Calculated properties

We ran rev-vdW-DF2 with spin-orbit coupling on a parallel bilayer of WSi2N4 in AbBcBbA BcCaCcB stacking (under a vertical pressure of 8 GPa, sites lettered from the bottom, anions in capitals) (remark: not checked against measurements) and found that its VB edge position at Γ relative to E_vac on the upper side is -4.792 eV, its VBM weight on layer 1 from the bottom is 97 %, its VBM weight on layer 2 from the bottom is 3 %, its energy of the conduction band bottom at K with the top-side vacuum level set to zero is -3.249 eV, its fraction of the CBM probability density in layer 1 from the bottom is 0.00 % and its fraction of the CBM probability density in layer 2 from the bottom is 100 %. We ran rev-vdW-DF2 with spin-orbit coupling on WS2, 6 layers, AbA/CaC/BcB/CaC/AbA/BcB stacking (sites lettered from the bottom, anions in capitals) (remark: not checked against measurements) and found that its VB edge position at Γ relative to E_vac on the upper side is -5.444 eV, its VBM weight on layer 1 from the bottom is 1 %, its VBM weight on layer 2 from the bottom is 6 %, its VBM weight on layer 3 from the bottom is 12 %, its VBM weight on layer 4 from the bottom is 28 % and its VBM weight on layer 5 from the bottom is 39 %.